{"formula": "rhombohedral Ga1 O6 Sc3", "sg": "R3̄", "xc": "MACE-MPA-0 (machine-learned potential)", "ΔH_mix relative to Sc₂O₃ (R3̄) and Ga₂O₃ (R3̄) [meV atom⁻¹]": 25.14}